Task: estimate the PBEsol result for delta-Al3Ni2 (space group P-3m1).
Answer: out-of-plane (c-axis) ρλ product 18.75 10⁻¹⁶ Ω m²

Q: What does r²SCAN give for LaAlGe (space group I4<sub>1</sub>md) (+3.6% biaxial strain in (001), no Poisson relaxation)?
A: The out-of-plane (c-axis) ρλ product is 83.20 10⁻¹⁶ Ω m², the E<sub>strain</sub> is 26.94 meV/atom and the mean in-plane stress (negative in compression) is 4.532 GPa.

Task: estimate the r²SCAN result for BaSi<sub>2</sub> (space group R-3m).
Answer: out-of-plane (c-axis) ρλ product 49.14 10⁻¹⁶ Ω m²

Task: estimate the r²SCAN result for LaRu<sub>2</sub>P<sub>2</sub> (space group I4/mmm) (in the LaRu<sub>2</sub>Si<sub>2</sub> lattice).
Answer: out-of-plane (c-axis) ρλ product 11.83 10⁻¹⁶ Ω m²

Task: estimate the PBEsol result for ZrTiN (space group P4/nmm).
Answer: out-of-plane (c-axis) ρλ product 9.351 10⁻¹⁶ Ω m²

Q: What does PBEsol give for LiAgGe (space group P63mc) (on the lattice of LiGaGe)?
A: The out-of-plane (c-axis) ρλ product is 8.822 10⁻¹⁶ Ω m².

Q: What does PBEsol give for hexagonal close-packed Ti?
A: The out-of-plane (c-axis) ρλ product is 9.787 10⁻¹⁶ Ω m².

Q: What does PBEsol give for LaRhSi<sub>3</sub> (space group I4mm)?
A: The out-of-plane (c-axis) ρλ product is 19.70 10⁻¹⁶ Ω m².

Q: What does RPBE give for CsCl-type MgPd (space group Pm-3m) (+1% biaxial strain in the (001) plane)?
A: The out-of-plane (c-axis) ρλ product is 10.49 10⁻¹⁶ Ω m² and the mean in-plane stress (negative in compression) is -1.443 GPa.

Task: estimate the r²SCAN result for rock-salt TiC (space group Fm-3m) (-1% uniaxial strain along [111]).
Answer: out-of-plane (c-axis) ρλ product 21.74 10⁻¹⁶ Ω m², E<sub>strain</sub> 1.387 meV/atom and uniaxial stress (tension positive) -4.435 GPa

Q: What does r²SCAN give for LaRh<sub>2</sub>Si<sub>2</sub> (space group I4/mmm)?
A: The out-of-plane (c-axis) ρλ product is 11.10 10⁻¹⁶ Ω m².

Task: estimate the PBE result for hexagonal WC (space group P-6m2) (+1.2% uniaxial strain along [0001]).
Answer: out-of-plane (c-axis) ρλ product 26.32 10⁻¹⁶ Ω m², E<sub>strain</sub> 4.053 meV/atom and uniaxial stress (tension positive) 10.34 GPa

Task: estimate the PBEsol result for zeta′-Au<sub>5</sub>Sn (ε = +2.4% along [0001], all other strain components zero).
Answer: out-of-plane (c-axis) ρλ product 20.49 10⁻¹⁶ Ω m² and uniaxial stress (tension positive) 4.335 GPa

Task: estimate the PBE result for rock-salt ZrC (space group Fm-3m) (biaxial ε<sub>∥</sub> = +3%, (001) plane).
Answer: out-of-plane (c-axis) ρλ product 31.69 10⁻¹⁶ Ω m²

Q: What does r²SCAN give for Zr<sub>2</sub>TaC<sub>3</sub> (space group P-3m1)?
A: The out-of-plane (c-axis) ρλ product is 13.68 10⁻¹⁶ Ω m².

Task: estimate the PBEsol result for ordered Ta<sub>0.5</sub>Nb<sub>0.5</sub>Si<sub>2</sub> (space group P4/mmm).
Answer: out-of-plane (c-axis) ρλ product 15.61 10⁻¹⁶ Ω m² and polycrystalline Poisson's ratio ν (Hill average) 0.205

Q: What does PBEsol give for Pt2Al3 (space group P-3m1) (-0.5% uniaxial strain along [0001])?
A: The out-of-plane (c-axis) ρλ product is 27.19 10⁻¹⁶ Ω m², the E<sub>strain</sub> is 0.327 meV/atom and the uniaxial stress (tension positive) is -1.340 GPa.

Q: What does r²SCAN give for ReC2 (space group P63/mmc)?
A: The out-of-plane (c-axis) ρλ product is 5.925 10⁻¹⁶ Ω m².

Q: What does PBEsol give for Ni<sub>2</sub>Ga<sub>3</sub> (space group P-3m1) (biaxial ε<sub>∥</sub> = +2%, (0001) plane)?
A: The out-of-plane (c-axis) ρλ product is 17.95 10⁻¹⁶ Ω m² and the mean in-plane stress (negative in compression) is 5.109 GPa.

Q: What does PBEsol give for VTaNbC<sub>3</sub> (space group I4mm) (in the TiTaNbC<sub>3</sub> lattice)?
A: The out-of-plane (c-axis) ρλ product is 21.82 10⁻¹⁶ Ω m².

Q: What does r²SCAN give for TiTa<sub>2</sub>Ru<sub>3</sub> (space group P4/mmm)?
A: The out-of-plane (c-axis) ρλ product is 6.060 10⁻¹⁶ Ω m².

Q: What does r²SCAN give for Hf<sub>2</sub>NbC<sub>2</sub>N (space group P3m1) (in the Hf<sub>2</sub>ZrC<sub>2</sub>N lattice)?
A: The out-of-plane (c-axis) ρλ product is 31.07 10⁻¹⁶ Ω m².

Q: What does r²SCAN give for AlB2-type HfB<sub>2</sub> (space group P6/mmm) (under 7.5 GPa pressure)?
A: The out-of-plane (c-axis) ρλ product is 22.95 10⁻¹⁶ Ω m².

Task: estimate the vdW-DF-cx result for CuIr (space group P4/mmm).
Answer: out-of-plane (c-axis) ρλ product 5.437 10⁻¹⁶ Ω m²